Relaxed structures from a DFT study of interstitial H at the coherent twin boundary on (111) in Pt (Fm-3m)

They can include metastable forms and reference structures, such as a clean host or a free molecule. Learned potentials proposed many of the starting structures, and made any amorphous part.

A guest at one site (HPt192), relaxed in r2SCAN:
193
Lattice="8.3613 -4.8274 0 0 9.6548 0 0 0 36.4897" pbc="T T T"
Pt 5.572 -3.216 2.225
Pt 1.393 -0.803 2.222
Pt 4.178 -0.802 2.223
Pt 6.965 -0.803 2.225
Pt -0.001 1.61 2.222
Pt 2.786 1.61 2.222
Pt 5.574 1.612 2.225
Pt 1.393 4.022 2.223
Pt 4.181 4.025 2.225
Pt 6.968 4.025 2.223
Pt 0 6.436 2.225
Pt 2.786 6.436 2.225
Pt 6.967 -4.019 4.494
Pt 5.567 -1.604 4.497
Pt 8.358 -1.609 4.494
Pt 1.393 0.806 4.497
Pt 4.18 0.809 4.494
Pt 6.967 0.806 4.501
Pt 2.789 3.219 4.494
Pt 5.579 3.223 4.497
Pt 1.393 5.627 4.497
Pt 4.18 5.633 4.501
Pt 0.001 8.046 4.494
Pt 2.784 8.046 4.494
Pt 6.952 -2.404 6.758
Pt 0.002 0.003 6.767
Pt 2.784 0.003 6.767
Pt 5.565 0.01 6.771
Pt 8.358 -0.01 6.771
Pt 1.393 2.413 6.767
Pt 4.195 2.424 6.758
Pt 6.979 2.419 6.771
Pt 2.789 4.817 6.771
Pt 5.583 4.837 6.771
Pt 1.393 7.226 6.758
Pt 4.168 7.246 6.771
Pt 8.251 -3.153 9.079
Pt 4.17 -0.796 9.079
Pt 6.933 -0.779 9.079
H 1.393 0.806 9.081
Pt 5.612 1.629 9.079
Pt 8.358 1.569 9.079
Pt 2.897 1.675 9.079
Pt 1.393 4.012 9.079
Pt 4.215 4.049 9.079
Pt 6.978 4.031 9.079
Pt 2.79 6.396 9.079
Pt 5.536 6.456 9.079
Pt 1.393 8.725 9.079
Pt 4.17 -2.408 11.387
Pt 6.953 -2.403 11.399
Pt 0.003 0.003 11.391
Pt 2.785 0.003 11.391
Pt 5.566 0.011 11.387
Pt 8.359 -0.01 11.387
Pt 1.394 2.413 11.391
Pt 4.196 2.424 11.399
Pt 6.98 2.42 11.387
Pt 2.79 4.818 11.387
Pt 5.584 4.838 11.387
Pt 1.394 7.226 11.399
Pt 6.968 -4.018 13.664
Pt 2.786 -1.608 13.664
Pt 5.569 -1.603 13.66
Pt 8.36 -1.608 13.664
Pt 1.394 0.807 13.66
Pt 4.182 0.81 13.664
Pt 6.969 0.807 13.656
Pt 2.79 3.22 13.664
Pt 5.581 3.224 13.66
Pt 1.394 5.628 13.66
Pt 4.182 5.634 13.656
Pt 0.003 8.047 13.664
Pt 5.574 -3.215 15.932
Pt 1.395 -0.802 15.935
Pt 4.18 -0.801 15.934
Pt 6.967 -0.802 15.932
Pt 0.001 1.612 15.935
Pt 2.788 1.612 15.935
Pt 5.576 1.613 15.932
Pt 1.395 4.024 15.934
Pt 4.183 4.026 15.932
Pt 6.971 4.026 15.934
Pt 0.002 6.438 15.932
Pt 2.788 6.438 15.932
Pt 4.182 -2.411 18.206
Pt 6.969 -2.411 18.208
Pt 0.002 0.003 18.21
Pt 2.788 0.003 18.21
Pt 5.575 0.003 18.206
Pt 1.395 2.416 18.21
Pt 4.182 2.416 18.208
Pt 6.969 2.416 18.206
Pt 0.001 4.83 18.206
Pt 2.788 4.83 18.206
Pt 5.576 4.83 18.206
Pt 1.395 7.244 18.208
Pt 6.969 -4.02 20.482
Pt 2.788 -1.607 20.482
Pt 5.575 -1.606 20.481
Pt 1.395 0.807 20.484
Pt 4.182 0.808 20.482
Pt 6.969 0.807 20.481
Pt 0.001 3.221 20.482
Pt 2.789 3.221 20.482
Pt 5.576 3.221 20.481
Pt 1.395 5.634 20.481
Pt 4.182 5.635 20.481
Pt 0.001 8.048 20.482
Pt 5.575 -3.216 22.754
Pt 1.395 -0.802 22.755
Pt 4.182 -0.802 22.754
Pt 6.969 -0.802 22.754
Pt 0.001 1.612 22.755
Pt 2.788 1.612 22.755
Pt 5.575 1.612 22.754
Pt 1.395 4.025 22.754
Pt 4.182 4.025 22.754
Pt 6.969 4.025 22.754
Pt 0.001 6.439 22.754
Pt 2.788 6.439 22.754
Pt 4.181 -2.411 25.024
Pt 6.968 -2.411 25.024
Pt 0.001 0.002 25.024
Pt 2.788 0.002 25.024
Pt 5.575 0.002 25.024
Pt 1.394 2.416 25.024
Pt 4.182 2.416 25.024
Pt 6.969 2.416 25.024
Pt 0.001 4.83 25.024
Pt 2.788 4.83 25.024
Pt 5.575 4.83 25.024
Pt 1.394 7.243 25.024
Pt 6.968 -4.021 27.324
Pt 2.788 -1.607 27.324
Pt 5.575 -1.607 27.324
Pt 1.394 0.807 27.324
Pt 4.181 0.807 27.324
Pt 6.968 0.807 27.324
Pt 0 3.22 27.324
Pt 2.787 3.22 27.324
Pt 5.574 3.22 27.324
Pt 1.394 5.634 27.324
Pt 4.181 5.634 27.324
Pt 0 8.048 27.324
Pt 4.18 -2.412 29.623
Pt 6.967 -2.412 29.623
Pt 0 0.002 29.623
Pt 2.787 0.002 29.623
Pt 5.574 0.002 29.623
Pt 1.393 2.416 29.623
Pt 4.181 2.416 29.623
Pt 6.968 2.416 29.623
Pt 0 4.829 29.623
Pt 2.787 4.829 29.623
Pt 5.574 4.829 29.623
Pt 1.393 7.243 29.623
Pt 5.574 -3.216 31.893
Pt 1.393 -0.803 31.892
Pt 4.18 -0.803 31.893
Pt 6.967 -0.803 31.893
Pt -0.001 1.611 31.892
Pt 2.787 1.611 31.892
Pt 5.574 1.611 31.893
Pt 1.393 4.024 31.893
Pt 4.18 4.025 31.893
Pt 6.967 4.025 31.893
Pt 0 6.438 31.893
Pt 2.787 6.438 31.893
Pt 6.967 -4.021 34.165
Pt 2.786 -1.608 34.165
Pt 5.573 -1.607 34.166
Pt 8.36 -1.607 34.165
Pt 1.393 0.806 34.163
Pt 4.18 0.806 34.165
Pt 6.967 0.806 34.166
Pt 2.787 3.22 34.165
Pt 5.574 3.22 34.166
Pt 1.393 5.633 34.166
Pt 4.18 5.633 34.166
Pt -0.001 8.047 34.165
Pt 4.179 -2.412 36.441
Pt 6.967 -2.412 36.439
Pt -0.001 0.002 36.437
Pt 2.786 0.002 36.437
Pt 5.573 0.002 36.441
Pt 8.36 0.001 36.441
Pt 1.393 2.415 36.437
Pt 4.18 2.415 36.439
Pt 6.967 2.415 36.441
Pt 2.786 4.828 36.441
Pt 5.574 4.829 36.441
Pt 1.393 7.242 36.439

A guest at one site (HPt192), relaxed in r2SCAN:
193
Lattice="8.3613 -4.8274 0 0 9.6548 0 0 0 36.4897" pbc="T T T"
Pt 5.576 -3.219 2.244
Pt 1.395 -0.805 2.246
Pt 4.183 -0.805 2.246
Pt 6.97 -0.805 2.244
Pt 0.002 1.609 2.245
Pt 2.789 1.609 2.246
Pt 5.576 1.609 2.245
Pt 1.396 4.023 2.244
Pt 4.183 4.023 2.244
Pt 6.97 4.023 2.244
Pt 0.002 6.436 2.244
Pt 2.789 6.436 2.245
Pt 6.97 -4.023 4.516
Pt 2.789 -1.609 4.517
Pt 5.576 -1.609 4.516
Pt 1.396 0.804 4.517
Pt 4.183 0.804 4.517
Pt 6.97 0.804 4.516
Pt 0.002 3.218 4.516
Pt 2.789 3.218 4.516
Pt 5.576 3.218 4.516
Pt 1.395 5.632 4.516
Pt 4.183 5.632 4.516
Pt 0.002 8.045 4.516
Pt 4.183 -2.414 6.785
Pt 6.97 -2.414 6.785
Pt 0.002 0 6.785
Pt 2.789 0 6.786
Pt 5.577 0 6.785
Pt 1.395 2.414 6.785
Pt 4.183 2.414 6.785
Pt 6.97 2.413 6.785
Pt 0.002 4.827 6.784
Pt 2.789 4.827 6.785
Pt 5.576 4.827 6.784
Pt 1.395 7.241 6.785
Pt 5.576 -3.218 9.084
Pt 1.395 -0.805 9.083
Pt 4.183 -0.805 9.083
Pt 6.97 -0.805 9.084
Pt 0.002 1.609 9.083
Pt 2.789 1.609 9.083
Pt 5.576 1.609 9.083
Pt 1.396 4.023 9.084
Pt 4.182 4.023 9.084
Pt 6.97 4.022 9.084
Pt 0.002 6.436 9.084
Pt 2.789 6.437 9.083
Pt 4.183 -2.414 11.382
Pt 6.97 -2.414 11.383
Pt 0.002 0 11.382
Pt 2.789 0 11.38
Pt 5.576 0 11.382
Pt 1.396 2.414 11.382
Pt 4.183 2.414 11.382
Pt 6.969 2.413 11.383
Pt 0.002 4.827 11.383
Pt 2.789 4.828 11.383
Pt 5.576 4.827 11.383
Pt 1.395 7.241 11.382
Pt 2.789 -1.609 13.649
Pt 1.396 0.804 13.649
Pt 4.183 0.804 13.649
Pt 6.97 -4.023 13.652
Pt 5.577 -1.61 13.651
Pt 6.97 0.804 13.652
Pt 0.002 3.218 13.652
Pt 2.789 3.219 13.651
Pt 5.576 3.218 13.652
Pt 1.395 5.632 13.652
Pt 4.183 5.632 13.652
Pt 0.001 8.045 13.651
Pt 5.577 -3.219 15.924
Pt 1.395 -0.805 15.919
Pt 4.183 -0.805 15.919
Pt 6.971 -0.805 15.924
Pt 0.002 1.609 15.923
Pt 2.789 1.61 15.919
Pt 5.576 1.609 15.923
Pt 1.395 4.024 15.924
Pt 4.183 4.024 15.924
Pt 6.969 4.022 15.924
Pt 0.001 6.436 15.924
Pt 2.789 6.436 15.923
Pt 4.184 -2.414 18.194
Pt 6.973 -2.416 18.199
Pt 2.789 0 18.187
Pt 5.577 -0.002 18.194
Pt 1.396 2.415 18.194
Pt 4.182 2.415 18.194
Pt 6.967 2.412 18.199
Pt 0.002 4.827 18.201
Pt 2.789 4.831 18.199
Pt 5.576 4.827 18.201
Pt 1.394 7.241 18.194
Pt 0.001 9.653 18.194
Pt 2.789 -1.61 20.458
Pt 5.586 -1.615 20.467
Pt 1.395 0.805 20.458
Pt 4.183 0.805 20.458
Pt 6.966 0.799 20.476
Pt 0.008 3.217 20.476
Pt 2.789 3.23 20.467
Pt 5.57 3.217 20.476
Pt 8.353 3.212 20.467
Pt 1.393 5.638 20.476
Pt 4.185 5.638 20.476
Pt 6.974 5.627 20.476
Pt 4.196 -0.813 22.714
Pt 0.009 1.605 22.749
Pt 2.789 1.625 22.714
Pt 5.57 1.605 22.749
Pt 2.789 6.444 22.749
Pt 1.382 8.842 22.714
Pt 5.584 -3.221 22.751
Pt 6.976 -0.81 22.751
Pt 8.356 1.606 22.751
Pt 1.397 4.031 22.751
Pt 4.181 4.031 22.751
Pt 6.964 4.017 22.751
Pt 2.789 0 24.911
Pt 4.185 -2.414 25.021
Pt 6.972 -2.415 25.024
Pt 5.577 -0.003 25.021
Pt 1.397 2.416 25.021
Pt 4.181 2.416 25.021
Pt 6.968 2.412 25.024
Pt 0.002 4.827 25.024
Pt 2.789 4.83 25.024
Pt 5.576 4.827 25.024
Pt 1.393 7.241 25.021
Pt 0.001 9.652 25.021
H 2.789 0 26.697
Pt 5.568 -1.605 27.332
Pt 8.338 -1.592 27.332
Pt 6.998 0.818 27.332
Pt 2.789 3.209 27.332
Pt 5.602 3.236 27.332
Pt 1.393 5.601 27.332
Pt 4.185 5.601 27.332
Pt 6.942 5.645 27.332
Pt 0.01 8.05 27.332
Pt 1.317 0.85 27.369
Pt 4.262 0.85 27.369
Pt 2.789 7.954 27.369
Pt 6.976 -2.418 29.639
Pt 6.963 2.41 29.639
Pt 0.002 4.827 29.643
Pt 2.789 4.835 29.639
Pt 5.576 4.827 29.643
Pt 4.191 -2.414 29.651
Pt 2.789 0 29.656
Pt 5.58 -0.008 29.651
Pt 1.4 2.421 29.651
Pt 4.178 2.421 29.651
Pt 8.359 4.82 29.651
Pt 1.387 7.241 29.651
Pt 5.581 -3.219 31.913
Pt 1.395 -0.805 31.923
Pt 4.183 -0.805 31.923
Pt 6.972 -0.808 31.913
Pt 0.005 1.607 31.916
Pt 2.789 1.61 31.923
Pt 5.573 1.607 31.916
Pt 8.359 1.608 31.913
Pt 1.397 4.027 31.913
Pt 4.181 4.027 31.913
Pt 6.967 4.019 31.913
Pt 2.789 6.44 31.916
Pt 6.971 -4.025 34.185
Pt 2.789 -1.609 34.192
Pt 5.578 -1.61 34.187
Pt 1.396 0.804 34.192
Pt 4.183 0.804 34.192
Pt 6.969 0.803 34.185
Pt 0.004 3.218 34.185
Pt 2.789 3.22 34.187
Pt 5.574 3.218 34.185
Pt 1.395 5.633 34.185
Pt 4.183 5.633 34.185
Pt 0 8.044 34.187
Pt 4.183 -2.414 36.462
Pt 6.97 -2.414 36.459
Pt 0.002 0 36.462
Pt 2.789 0 36.465
Pt 5.576 0 36.462
Pt 1.396 2.414 36.462
Pt 4.182 2.414 36.462
Pt 6.969 2.413 36.459
Pt 0.002 4.827 36.459
Pt 2.789 4.828 36.459
Pt 5.576 4.827 36.459
Pt 1.395 7.241 36.462

A guest at one site (HPt192), relaxed in r2SCAN:
193
Lattice="8.3613 -4.8274 0 0 9.6548 0 0 0 36.4897" pbc="T T T"
Pt 5.578 -3.218 2.242
Pt 1.397 -0.804 2.245
Pt 4.184 -0.805 2.243
Pt 6.971 -0.804 2.242
Pt 0.003 1.609 2.245
Pt 2.79 1.609 2.245
Pt 5.577 1.609 2.242
Pt 1.397 4.024 2.243
Pt 4.183 4.023 2.242
Pt 6.97 4.023 2.243
Pt 0.003 6.437 2.242
Pt 2.79 6.437 2.242
Pt 6.971 -4.023 4.515
Pt 2.79 -1.609 4.515
Pt 5.578 -1.609 4.514
Pt 1.397 0.805 4.517
Pt 4.184 0.805 4.515
Pt 6.971 0.805 4.514
Pt 0.003 3.219 4.515
Pt 2.79 3.219 4.515
Pt 5.577 3.218 4.514
Pt 1.397 5.633 4.514
Pt 4.184 5.632 4.514
Pt 0.003 8.046 4.515
Pt 4.184 -2.414 6.783
Pt 6.971 -2.414 6.783
Pt 0.003 0 6.784
Pt 2.79 0 6.784
Pt 5.578 0 6.783
Pt 1.397 2.414 6.784
Pt 4.184 2.414 6.783
Pt 6.97 2.414 6.783
Pt 0.003 4.828 6.783
Pt 2.79 4.828 6.783
Pt 5.577 4.827 6.783
Pt 1.397 7.242 6.783
Pt 5.577 -3.218 9.082
Pt 1.397 -0.804 9.082
Pt 4.184 -0.804 9.082
Pt 6.971 -0.804 9.082
Pt 0.003 1.609 9.082
Pt 2.79 1.609 9.082
Pt 5.577 1.609 9.082
Pt 1.397 4.023 9.082
Pt 4.184 4.023 9.082
Pt 6.971 4.023 9.082
Pt 0.003 6.437 9.082
Pt 2.79 6.437 9.082
Pt 4.184 -2.414 11.381
Pt 6.971 -2.413 11.381
Pt 0.003 0 11.381
Pt 2.79 0 11.381
Pt 5.577 0 11.381
Pt 1.397 2.414 11.381
Pt 4.184 2.414 11.381
Pt 6.971 2.414 11.381
Pt 0.003 4.828 11.381
Pt 2.79 4.828 11.381
Pt 5.577 4.828 11.381
Pt 1.397 7.241 11.381
Pt 6.971 -4.023 13.649
Pt 2.79 -1.609 13.649
Pt 5.578 -1.609 13.65
Pt 1.397 0.805 13.649
Pt 4.184 0.805 13.649
Pt 6.971 0.805 13.65
Pt 0.003 3.219 13.649
Pt 2.79 3.219 13.649
Pt 5.577 3.218 13.65
Pt 1.397 5.633 13.65
Pt 4.184 5.632 13.65
Pt 0.003 8.046 13.649
Pt 5.577 -3.218 15.922
Pt 1.397 -0.804 15.92
Pt 4.184 -0.805 15.921
Pt 6.971 -0.804 15.922
Pt 0.003 1.609 15.92
Pt 2.79 1.609 15.92
Pt 5.577 1.609 15.922
Pt 1.397 4.023 15.921
Pt 4.184 4.023 15.922
Pt 6.97 4.023 15.921
Pt 0.003 6.437 15.922
Pt 2.79 6.437 15.922
Pt 4.185 -2.414 18.196
Pt 6.972 -2.414 18.194
Pt 0.003 0 18.193
Pt 2.79 0 18.193
Pt 5.578 -0.001 18.196
Pt 1.397 2.414 18.193
Pt 4.182 2.413 18.194
Pt 6.969 2.413 18.196
Pt 0.003 4.829 18.196
Pt 2.79 4.829 18.196
Pt 5.576 4.827 18.196
Pt 1.397 7.243 18.194
Pt 2.794 -1.607 20.466
Pt 5.587 -1.615 20.468
Pt 1.397 0.805 20.466
Pt 4.184 0.8 20.466
Pt 6.971 0.805 20.473
Pt 0.007 3.221 20.466
Pt 2.786 3.221 20.466
Pt 5.567 3.213 20.468
Pt 1.397 5.644 20.468
Pt 4.184 5.632 20.473
Pt 6.971 5.628 20.466
Pt -0.001 8.048 20.466
Pt 1.397 -0.802 22.737
Pt 4.206 -0.817 22.729
Pt 6.985 -0.807 22.746
Pt 0.005 1.608 22.737
Pt 2.788 1.608 22.737
Pt 5.568 1.599 22.746
Pt 8.36 1.623 22.746
Pt 1.397 4.049 22.729
Pt 4.17 4.02 22.746
Pt 6.948 4.01 22.729
Pt 5.587 6.426 22.746
Pt 2.795 6.45 22.746
Pt 4.203 -2.427 25.024
Pt 6.977 -2.417 25.024
Pt 2.862 -0.041 24.992
Pt 5.599 -0.01 25.024
Pt 4.178 2.411 25.024
Pt 6.951 2.4 25.024
Pt 1.397 2.497 24.992
Pt 5.556 4.817 25.024
Pt 8.292 4.786 24.992
Pt 0.001 4.851 25.024
Pt 2.792 4.851 25.024
Pt 1.397 7.248 25.024
H 1.397 0.805 25.657
Pt 6.966 -4.02 27.337
Pt 5.577 -1.609 27.331
Pt 8.36 -1.606 27.337
Pt 4.188 0.807 27.337
Pt 6.971 0.805 27.333
Pt 2.794 3.222 27.337
Pt 5.578 3.219 27.331
Pt 1.397 5.632 27.331
Pt 4.184 5.632 27.333
Pt 0.003 8.041 27.337
Pt 2.791 8.041 27.337
Pt 1.397 0.805 27.453
Pt 4.191 -2.416 29.636
Pt 6.976 -2.416 29.64
Pt 5.583 -0.005 29.636
Pt 4.179 2.411 29.64
Pt 6.964 2.412 29.636
Pt 0.005 4.835 29.636
Pt 2.789 4.835 29.636
Pt 5.572 4.823 29.636
Pt 1.397 7.247 29.64
Pt 2.804 -0.007 29.669
Pt 1.397 2.429 29.669
Pt 8.351 4.82 29.669
Pt 5.58 -3.222 31.908
Pt 1.397 -0.805 31.924
Pt 4.192 -0.809 31.916
Pt 6.976 -0.805 31.908
Pt 0.003 1.61 31.924
Pt 2.79 1.61 31.924
Pt 5.574 1.605 31.908
Pt 1.397 4.033 31.916
Pt 4.179 4.022 31.908
Pt 6.963 4.018 31.916
Pt 0.001 6.441 31.908
Pt 2.792 6.441 31.908
Pt 6.97 -4.024 34.187
Pt 2.792 -1.609 34.187
Pt 5.58 -1.611 34.183
Pt 1.397 0.805 34.194
Pt 4.185 0.803 34.187
Pt 6.971 0.805 34.181
Pt 0.004 3.22 34.187
Pt 2.789 3.22 34.187
Pt 5.574 3.217 34.183
Pt 1.397 5.636 34.183
Pt 4.184 5.632 34.181
Pt 0.001 8.046 34.187
Pt 4.185 -2.414 36.458
Pt 6.971 -2.414 36.459
Pt 0.002 0 36.462
Pt 2.791 0 36.462
Pt 5.578 0 36.458
Pt 1.397 2.415 36.462
Pt 4.183 2.414 36.459
Pt 6.97 2.413 36.458
Pt 0.003 4.829 36.458
Pt 2.79 4.829 36.458
Pt 5.576 4.827 36.458
Pt 1.397 7.242 36.459

A guest at one site (HPt192), relaxed in r2SCAN:
193
Lattice="8.3613 -4.8274 0 0 9.6548 0 0 0 36.4897" pbc="T T T"
Pt 5.568 -3.215 2.229
Pt 8.347 -3.212 2.207
Pt 4.173 -0.805 2.226
Pt 6.958 -0.801 2.229
Pt 2.788 1.61 2.212
Pt 5.577 1.614 2.225
Pt 1.389 4.017 2.226
Pt 4.186 4.023 2.225
Pt 6.971 4.025 2.228
Pt 0 6.43 2.229
Pt 2.785 6.427 2.229
Pt 1.391 8.836 2.207
Pt 1.363 0.787 4.435
Pt 5.571 -1.608 4.509
Pt 8.354 -1.604 4.503
Pt 4.2 0.802 4.491
Pt 6.969 0.806 4.508
Pt 2.795 3.237 4.491
Pt 5.578 3.221 4.504
Pt 8.359 3.21 4.505
Pt 1.392 5.629 4.509
Pt 4.182 5.633 4.508
Pt 6.959 5.635 4.505
Pt 2.787 8.037 4.503
H 2.267 1.309 5.868
Pt 6.963 -2.414 6.785
Pt 2.825 -0.056 6.828
Pt 5.585 -0.002 6.788
Pt 8.352 0.018 6.788
Pt 4.204 2.428 6.792
Pt 6.971 2.419 6.783
Pt 1.364 2.475 6.828
Pt 2.79 4.838 6.788
Pt 5.58 4.828 6.783
Pt 8.36 4.827 6.786
Pt 1.391 7.238 6.785
Pt 4.191 7.224 6.788
Pt 1.389 -0.801 9.103
Pt 4.199 -0.812 9.11
Pt 6.978 -0.808 9.095
Pt 0 1.604 9.103
Pt 2.79 1.611 9.101
Pt 5.574 1.604 9.092
Pt 8.36 1.617 9.094
Pt 1.396 4.043 9.11
Pt 4.176 4.026 9.092
Pt 6.961 4.019 9.09
Pt 2.789 6.448 9.095
Pt 5.58 6.432 9.094
Pt 4.185 -2.413 11.4
Pt 6.969 -2.41 11.398
Pt 0 0.001 11.396
Pt 2.79 0.001 11.397
Pt 5.579 0.004 11.399
Pt 1.396 2.416 11.397
Pt 4.185 2.416 11.395
Pt 6.97 2.416 11.394
Pt 0.002 4.831 11.4
Pt 2.793 4.83 11.399
Pt 5.577 4.829 11.394
Pt 1.397 7.241 11.398
Pt 6.971 -4.02 13.665
Pt 2.79 -1.607 13.667
Pt 5.578 -1.606 13.667
Pt 1.396 0.806 13.666
Pt 4.183 0.807 13.666
Pt 6.972 0.808 13.666
Pt 0.004 3.22 13.667
Pt 2.79 3.219 13.666
Pt 5.577 3.22 13.663
Pt 1.398 5.634 13.667
Pt 4.185 5.634 13.666
Pt 0.003 8.048 13.665
Pt 5.578 -3.216 15.938
Pt 1.396 -0.803 15.938
Pt 4.184 -0.802 15.938
Pt 6.971 -0.802 15.938
Pt 0.003 1.611 15.938
Pt 2.79 1.611 15.938
Pt 5.577 1.611 15.937
Pt 1.397 4.025 15.938
Pt 4.184 4.025 15.937
Pt 6.971 4.025 15.936
Pt 0.003 6.439 15.938
Pt 2.791 6.439 15.938
Pt 4.184 -2.412 18.212
Pt 6.971 -2.411 18.212
Pt 0.003 0.002 18.211
Pt 2.79 0.002 18.211
Pt 5.577 0.002 18.212
Pt 1.397 2.416 18.211
Pt 4.184 2.416 18.211
Pt 6.971 2.416 18.211
Pt 0.003 4.829 18.212
Pt 2.79 4.829 18.212
Pt 5.577 4.829 18.211
Pt 1.397 7.243 18.212
Pt 6.971 -4.021 20.485
Pt 2.791 -1.607 20.485
Pt 5.578 -1.607 20.485
Pt 1.397 0.807 20.485
Pt 4.184 0.807 20.485
Pt 6.971 0.807 20.485
Pt 0.004 3.22 20.485
Pt 2.791 3.22 20.485
Pt 5.578 3.22 20.485
Pt 1.397 5.634 20.485
Pt 4.184 5.634 20.485
Pt 0.003 8.048 20.485
Pt 5.578 -3.216 22.757
Pt 1.397 -0.802 22.757
Pt 4.185 -0.802 22.757
Pt 6.972 -0.802 22.758
Pt 0.004 1.612 22.757
Pt 2.791 1.612 22.757
Pt 5.578 1.612 22.757
Pt 1.398 4.026 22.757
Pt 4.185 4.025 22.757
Pt 6.972 4.025 22.757
Pt 0.004 6.439 22.757
Pt 2.791 6.439 22.758
Pt 4.185 -2.411 25.027
Pt 6.972 -2.411 25.026
Pt 0.004 0.003 25.026
Pt 2.791 0.003 25.026
Pt 5.579 0.003 25.026
Pt 1.398 2.417 25.026
Pt 4.185 2.416 25.026
Pt 6.972 2.416 25.026
Pt 0.004 4.83 25.027
Pt 2.791 4.83 25.026
Pt 5.578 4.83 25.026
Pt 1.398 7.244 25.026
Pt 6.972 -4.02 27.325
Pt 2.791 -1.606 27.325
Pt 5.578 -1.606 27.326
Pt 1.398 0.807 27.324
Pt 4.185 0.807 27.325
Pt 6.972 0.807 27.326
Pt 0.004 3.221 27.325
Pt 2.791 3.221 27.325
Pt 5.578 3.221 27.325
Pt 1.398 5.634 27.326
Pt 4.185 5.635 27.326
Pt 0.004 8.048 27.325
Pt 4.183 -2.412 29.625
Pt 6.97 -2.412 29.624
Pt 0.002 0.002 29.623
Pt 2.79 0.002 29.623
Pt 5.577 0.002 29.624
Pt 1.396 2.415 29.623
Pt 4.183 2.416 29.624
Pt 6.97 2.415 29.624
Pt 0.002 4.829 29.625
Pt 2.79 4.829 29.624
Pt 5.577 4.829 29.624
Pt 1.396 7.242 29.624
Pt 5.574 -3.217 31.894
Pt 1.394 -0.804 31.891
Pt 4.181 -0.804 31.893
Pt 6.968 -0.804 31.894
Pt 0 1.61 31.891
Pt 2.788 1.61 31.891
Pt 5.575 1.61 31.894
Pt 1.394 4.023 31.893
Pt 4.182 4.024 31.894
Pt 6.969 4.024 31.893
Pt 0.001 6.437 31.894
Pt 2.788 6.437 31.894
Pt 6.966 -4.022 34.165
Pt 5.571 -1.608 34.166
Pt 8.359 -1.609 34.164
Pt 1.392 0.804 34.16
Pt 4.18 0.805 34.164
Pt 6.967 0.804 34.168
Pt 2.787 3.218 34.164
Pt 5.575 3.219 34.166
Pt 1.393 5.629 34.166
Pt 4.18 5.632 34.168
Pt -0.001 8.044 34.165
Pt 2.786 8.044 34.164
Pt 6.959 -2.411 36.436
Pt 2.785 -0.001 36.433
Pt 5.569 0.002 36.442
Pt 8.357 -0.004 36.442
Pt 1.391 2.413 36.433
Pt 4.182 2.415 36.437
Pt 6.969 2.414 36.442
Pt 2.786 4.823 36.442
Pt 5.574 4.829 36.442
Pt 8.36 4.827 36.433
Pt 1.392 7.233 36.436
Pt 4.175 7.24 36.442
